Computed values

Within transition-state theory on PBEsol with r²SCAN+rVV10's prefactor, a single Ru adatom on Ta(110) with Si in a quarter of its top layer (remark: not checked against measurements; the added element's arrangement is assumed; the prefactor is assumed, and may be tenfold off) is found to have a rate per path of exchange with a surface atom (25 °C) of 19 s⁻¹, a rate per path of exchange with a surface atom (100 °C) of 3600 s⁻¹, a rate per path of exchange with a surface atom (250 °C) of 1.4e+06 s⁻¹ and a rate per path of exchange with a surface atom (400 °C) of 3.9e+07 s⁻¹.
Within transition-state theory on PBEsol with r²SCAN+rVV10's prefactor, a single Cu adatom on Cu(100) under 1.5% biaxial tensile strain (remark: not checked against measurements; the prefactor is assumed, and may be tenfold off) is found to have a rate per path of exchange with a surface atom (25 °C) of 0.64 s⁻¹, a rate per path of exchange with a surface atom (100 °C) of 240 s⁻¹, a rate per path of exchange with a surface atom (250 °C) of 200000 s⁻¹ and a rate per path of exchange with a surface atom (400 °C) of 8.4e+06 s⁻¹.
Within transition-state theory on PBEsol with r²SCAN+rVV10's prefactor, Ru/Pd(2 ML)/Mo(110) (single adatom, pseudomorphic film) (remark: not checked against measurements; the adatom is metastable, as it's lower once it enters or rearranges the surface; the adatom is partly embedded, or the surface buckles under it; probably depends on the cell's size; the added element's arrangement is assumed; the prefactor is assumed, and may be tenfold off) is found to have a rate per path of exchange with a surface atom (25 °C) of 17000 s⁻¹, a rate per path of exchange with a surface atom (100 °C) of 800000 s⁻¹, a rate per path of exchange with a surface atom (250 °C) of 6.4e+07 s⁻¹ and a rate per path of exchange with a surface atom (400 °C) of 7.2e+08 s⁻¹.
Within transition-state theory on r²SCAN+rVV10, a single Mo adatom on W(110) with 0.25 ML Pd substituted into the top layer (remark: not checked against measurements; the added element's arrangement is assumed; the prefactor is assumed, and may be tenfold off) is found to have a rate per path of exchange with a surface atom (25 °C) of 6.3e-06 s⁻¹, a rate per path of exchange with a surface atom (100 °C) of 0.023 s⁻¹, a rate per path of exchange with a surface atom (250 °C) of 260 s⁻¹ and a rate per path of exchange with a surface atom (400 °C) of 47000 s⁻¹.
Within transition-state theory on RPBE with PBEsol's prefactor, one Ru ad-atom on Ru(0001) covered by 1.0 ML of pseudomorphic Co (remark: not checked against measurements; the adatom is metastable, as it's lower once it enters or rearranges the surface; it's partly embedded in the top layer; functionals disagree on its spin; the added element's arrangement is assumed; the prefactor is assumed, and may be tenfold off) is found to have a rate per path of exchange with a surface atom (25 °C) of 5.4e+06 s⁻¹, a rate per path of exchange with a surface atom (100 °C) of 8.8e+07 s⁻¹, a rate per path of exchange with a surface atom (250 °C) of 2.1e+09 s⁻¹ and a rate per path of exchange with a surface atom (400 °C) of 1.3e+10 s⁻¹.